[r²SCAN+rVV10] VSeS (space group P3m1): monolayer total magnetic moment = 1.05 μB per formula unit, layer thickness between outermost atomic planes = 2.96 Å, strain ε of the layer when freed from the bulk = -0.3 %, interlayer spacing in the crystal = 5.95 Å, closest atomic contact between neighboring layers = 3.57 Å